Task: estimate the PBEsol + transition-state theory with r²SCAN vibrations result for Al5W (P6322) (0.2 at.% excess Al) (remark: the same calculation in r2SCAN missed its lab check on diffusion in compounds; a lower path may exist).
Answer: E_a(Al, ∥ c, 300 °C) for net transport, non-tracer 2.43 eV, log10 D_Al (cm²/s) at 100 °C, ∥ c, net transport, not tracer -33.4, log10 D_Al (cm²/s) at 300 °C, ∥ c, net transport, not tracer -22.0 and log10 D_Al (cm²/s) at 400 °C, ∥ c, net transport, not tracer -18.8

Q: What does PBEsol + transition-state theory with r²SCAN vibrations give for Al3Zr (I4/mmm) (stoichiometric crystal, D023 structure) (remark: the same calculation in r2SCAN missed its lab check on diffusion in compounds; a lower path may exist)?
A: The E_a(Al, ∥ c, 300 °C) for net transport, non-tracer is 2.75 eV, the log10 D_Al (cm²/s) at 100 °C, ∥ c, net transport, not tracer is -38.5, the log10 D_Al (cm²/s) at 300 °C, ∥ c, net transport, not tracer is -25.5 and the log10 D_Al (cm²/s) at 400 °C, ∥ c, net transport, not tracer is -21.9.

Task: estimate the RPBE + transition-state theory with r²SCAN vibrations result for the Al-Y compound Al₃Y (P6₃/mmc) (Al-rich by 0.2 at.%) (remark: the same calculation in r2SCAN missed its lab check on diffusion in compounds; a lower path may exist).
Answer: in-plane (basal) diffusion activation energy Q of Al at 300 °C (net atomic transport, not tracer) 2.79 eV, log10[D_Al (cm² s⁻¹)] for net mass transport, not tracer diffusion, at 100 °C, ⊥ c -37.5, log10[D_Al (cm² s⁻¹)] for net mass transport, not tracer diffusion, at 300 °C, ⊥ c -24.3 and log10[D_Al (cm² s⁻¹)] for net mass transport, not tracer diffusion, at 400 °C, ⊥ c -20.7

Task: estimate the PBEsol + transition-state theory with r²SCAN vibrations result for the Al-Ta compound Al₃Ta (I4/mmm) (stoichiometric composition, Strukturbericht D0_22) (remark: the same calculation in r2SCAN missed its lab check on diffusion in compounds; a lower path may exist).
Answer: in-plane (basal) diffusion activation energy Q of Al at 300 °C (net atomic transport, not tracer) 2.63 eV, log10[D_Al (cm² s⁻¹)] for net mass transport, not tracer diffusion, at 100 °C, ⊥ c -36.8, log10[D_Al (cm² s⁻¹)] for net mass transport, not tracer diffusion, at 300 °C, ⊥ c -24.4 and log10[D_Al (cm² s⁻¹)] for net mass transport, not tracer diffusion, at 400 °C, ⊥ c -21.0

Q: What does PBEsol + transition-state theory with r²SCAN vibrations give for the Al-Mo compound Al₈Mo₃ (C2/m) (no deviation from stoichiometry, 101° between the a and c axes) (remark: the same calculation in r2SCAN missed its lab check on diffusion in compounds; a lower path may exist)?
A: The E_a(Al, ∥ c, 300 °C) for net transport, non-tracer is 3.15 eV, the log10 D_Al (cm²/s) at 100 °C, ∥ c, net transport, not tracer is -44.6, the log10 D_Al (cm²/s) at 300 °C, ∥ c, net transport, not tracer is -29.8 and the log10 D_Al (cm²/s) at 400 °C, ∥ c, net transport, not tracer is -25.7.

Task: estimate the RPBE + transition-state theory with r²SCAN vibrations result for CuAl2 (I4/mcm) (0.2 at.% excess Cu) (remark: the same calculation in r2SCAN missed its lab check on diffusion in compounds; a lower path may exist).
Answer: E_a(Al, ∥ c, 300 °C) for net transport, non-tracer 1.49 eV, log10 D_Al (cm²/s) at 100 °C, ∥ c, net transport, not tracer -22.7, log10 D_Al (cm²/s) at 300 °C, ∥ c, net transport, not tracer -15.7 and log10 D_Al (cm²/s) at 400 °C, ∥ c, net transport, not tracer -13.7

Task: estimate the r²SCAN + transition-state theory with r²SCAN vibrations result for the Re-Al compound Re₂Al (I4/mmm) (stoichiometric compound) (remark: this method missed its lab check on diffusion in compounds; a lower path may exist).
Answer: E_a(Al, ∥ c, 300 °C) for net transport, non-tracer 7.50 eV, log10 D_Al (cm²/s) at 100 °C, ∥ c, net transport, not tracer -99.1, log10 D_Al (cm²/s) at 300 °C, ∥ c, net transport, not tracer -63.7, log10 D_Al (cm²/s) at 400 °C, ∥ c, net transport, not tracer -53.9, D_0,c(Al), net-transport diffusivity, not tracer 200 cm²/s and ΔV* for Al diffusion ∥ c (net transport, not tracer) 0.89 atomic volumes

Task: estimate the r²SCAN + transition-state theory with r²SCAN vibrations result for Al3Ni (Pnma) (0.2 at.% excess Ni) (remark: this method missed its lab check on diffusion in compounds; leaves out a mechanism that could be faster; a lower path may exist).
Answer: E_a(Al, ∥ c, 300 °C) for net transport, non-tracer 1.70 eV, log10 D_Al (cm²/s) at 100 °C, ∥ c, net transport, not tracer -24.9, log10 D_Al (cm²/s) at 300 °C, ∥ c, net transport, not tracer -16.9, log10 D_Al (cm²/s) at 400 °C, ∥ c, net transport, not tracer -14.7, D_0,c(Al), net-transport diffusivity, not tracer 0.01 cm²/s and ΔV* for Al diffusion ∥ c (net transport, not tracer) 0.80 atomic volumes

Task: estimate the PBEsol + transition-state theory with r²SCAN vibrations result for the Al-Sc compound Al₂Sc (Fd3̄m) (Sc-rich by 0.2 at.%) (remark: the same calculation in r2SCAN missed its lab check on diffusion in compounds; a lower path may exist).
Answer: diffusion activation energy Q of Al for net transport, not tracer diffusion, at 300 °C 1.51 eV, lg D of Al at 100 °C, mass-transport diffusivity rather than tracer diffusivity, D in cm² s⁻¹ -22.7, lg D of Al at 300 °C, mass-transport diffusivity rather than tracer diffusivity, D in cm² s⁻¹ -15.6 and lg D of Al at 400 °C, mass-transport diffusivity rather than tracer diffusivity, D in cm² s⁻¹ -13.7

Task: estimate the r²SCAN + transition-state theory with r²SCAN vibrations result for Al2Ti (Cmmm) (0.2 at.% excess Ti, with the a axis shorter than b) (remark: this method missed its lab check on diffusion in compounds; a lower path may exist).
Answer: E_a(Al, ∥ c, 300 °C) for net transport, non-tracer 2.53 eV, log10 D_Al (cm²/s) at 100 °C, ∥ c, net transport, not tracer -36.6, log10 D_Al (cm²/s) at 300 °C, ∥ c, net transport, not tracer -24.7, log10 D_Al (cm²/s) at 400 °C, ∥ c, net transport, not tracer -21.4, D_0,c(Al), net-transport diffusivity, not tracer 0.004 cm²/s and ΔV* for Al diffusion ∥ c (net transport, not tracer) 0.85 atomic volumes

Q: What does RPBE + transition-state theory with r²SCAN vibrations give for the Al-Lu compound Al₃Lu (Pm3̄m) (Al-rich by 0.2 at.%) (remark: the same calculation in r2SCAN missed its lab check on diffusion in compounds; a lower path may exist)?
A: The diffusion activation energy Q of Al for net transport, not tracer diffusion, at 300 °C is 1.40 eV, the lg D of Al at 100 °C, mass-transport diffusivity rather than tracer diffusivity, D in cm² s⁻¹ is -20.0, the lg D of Al at 300 °C, mass-transport diffusivity rather than tracer diffusivity, D in cm² s⁻¹ is -13.4 and the lg D of Al at 400 °C, mass-transport diffusivity rather than tracer diffusivity, D in cm² s⁻¹ is -11.6.

Task: estimate the RPBE + transition-state theory with r²SCAN vibrations result for Al (Fm3̄m) (remark: the same calculation in r2SCAN missed its lab check on diffusion in compounds, but not in pure metals).
Answer: diffusion activation energy Q of Al for net transport, not tracer diffusion, at 300 °C 1.26 eV, lg D of Al at 100 °C, mass-transport diffusivity rather than tracer diffusivity, D in cm² s⁻¹ -17.8, lg D of Al at 300 °C, mass-transport diffusivity rather than tracer diffusivity, D in cm² s⁻¹ -11.9 and lg D of Al at 400 °C, mass-transport diffusivity rather than tracer diffusivity, D in cm² s⁻¹ -10.2